Simulation summary

corundum (Al2O3), C_O-Y_Al associate, charge 0, spin 1, about C1 symmetry, nucleus: Al with 5 O at 1.86 to 1.99 Å and 1 C at 1.96 Å, 1.96 Å from the atom with the most spin by PBEsol on HSE06 geometries (remark: the isotropic part lacks core polarization) => isotropic ²⁷Al HFCC 17.7 MHz, ²⁷Al dipolar hyperfine coupling b (A_∥ = a_iso + 2b) 4.41 MHz
2H-AlN, C_N-Sc_Al associate, charge 0, spin 1/2, about C3v symmetry, nucleus: Al with 4 N at 1.90 to 1.91 Å, 2.84 Å from the atom with the most spin by PBEsol on HSE06 geometries (remark: the isotropic part lacks core polarization) => isotropic ²⁷Al HFCC 6.71 MHz, ²⁷Al dipolar hyperfine coupling b (A_∥ = a_iso + 2b) 0.49 MHz